tetragonal BaCd11 [I41/amd, tetragonal] by DFT-PBEsol (remark: doubtful: the average over energy may be far from the value at the Fermi level itself, and can even change the other way) → average DOS within approximately ±0.4 eV of the Fermi level 0.254 states/eV per atom
monoclinic PdNiAuAg [Cm, monoclinic], Cu_Pd defect, 25% Cu doping by r2SCAN+rVV10 (remark: doubtful) → average DOS within approximately ±0.4 eV of the Fermi level 0.627 states/eV per atom, spin polarization near E_F -51.89 %
Re2RuPtSi2 [Pmn21] by vdW-DF2 → average DOS within approximately ±0.4 eV of the Fermi level 0.552 states/eV per atom
Ti2CSn MAX phase, Ge_Sn defect, +1.6% biaxial strain in the (0001) plane (indexed on the ordered cell), 1 in 8 by r2SCAN+D3(BJ)+SOC → average DOS within approximately ±0.4 eV of the Fermi level 0.463 states/eV per atom
monoclinic Cu3Al5 [Pm, monoclinic] by PBE+D3 → average DOS within approximately ±0.4 eV of the Fermi level 0.317 states/eV per atom
MoReS4, neutral V_Mo defect in a sheet, calculated in a cell of 36 atoms by DFT-PBEsol → average DOS within approximately ±0.4 eV of the Fermi level 0.173 states/eV per atom
trigonal Sc2TeSe [P3m1, trigonal], S_Te defect (site 2 of 3), 1 in every 9 substituted by PBE+D3(BJ) → average DOS within approximately ±0.4 eV of the Fermi level 0.561 states/eV per atom
delta-TiCu, neutral V_Ti defect, calculated in a cell of 32 atoms by DFT-PBEsol → average DOS within approximately ±0.4 eV of the Fermi level 1.160 states/eV per atom
tetragonal WSi2, Ni_Si defect, biaxial ε_∥ = -3.6% on (001), 25% Ni by DFT-PBE → average DOS within approximately ±0.4 eV of the Fermi level 0.790 states/eV per atom
monoclinic Ta3Nb2C5 [C2/m, monoclinic], neutral V_C defect (site 2 of 3), calculated in a cell of 30 atoms by DFT (LDA) → average DOS within approximately ±0.4 eV of the Fermi level 0.344 states/eV per atom
AlB2-type YB2 by DFT-PBEsol → average DOS within approximately ±0.4 eV of the Fermi level 0.341 states/eV per atom
lautite (CuAsS) by DFT-PBEsol → average DOS within approximately ±0.4 eV of the Fermi level 0.091 states/eV per atom
face-centered cubic Tc by DFT-PBE → average DOS within approximately ±0.4 eV of the Fermi level 1.112 states/eV per atom, Drude plasma energy ħω_p averaged over directions 10.34 eV, direction-averaged ρλ 3.512 10⁻¹⁶ Ω m²
hexagonal Fe3N [P6322, hexagonal], neutral Fe_N defect, calculated in a cell of 24 atoms by DFT-PBEsol → average DOS within approximately ±0.4 eV of the Fermi level 1.061 states/eV per atom, spin polarization near E_F -14.58 %, net magnetic moment of the simulation cell (spin only) 33.87 μ_B, largest atomic spin magnetic moment 2.029 μ_B
orthorhombic TaVO4 [Cmmm, orthorhombic], Cl_O defect (next to 1 Ta and 2 V), 12.5% Cl doping by DFT-r2SCAN (remark: doubtful: the cells may differ in a second way, such as a distortion that only some of them made, so their differences needn't come from the stated change) → average DOS within approximately ±0.4 eV of the Fermi level 0.258 states/eV per atom, spin polarization near E_F 24.22 %, net magnetic moment of the simulation cell (spin only) 2.235 μ_B, largest atomic spin magnetic moment 0.801 μ_B
TaW2MoS8 [P3m1], neutral Ta interstitial, 36-atom cell by optB88-vdW → average DOS within approximately ±0.4 eV of the Fermi level 0.335 states/eV per atom